Calculated properties

| Crystal | System | Theory | Remark | r(O-Si) [Å] | Interatomic distance of the O-Hf bond (substrate to adsorbate) [Å] |
|---|---|---|---|---|---|
| (101) face of alpha-cristobalite SiO2 carrying 4.9 hydroxyls per square nanometre as single silanols | surface O atom (bonded to Si, and to Hf of the adsorbate; 0.3 Å below the adsorbate-free surface's top heavy atom) beside the adsorbed product of the step O-Hf(NEt2)3* → O-Hf(NHEt)(NEt2)2* + CH2=CH2 (earlier: Hf(NEt2)4 binds at O-H and loses NEt2 as HNEt2), coverage 0.61 per nm² | r2SCAN+rVV10 | the product may have lower forms | 1.59 | 1.98 |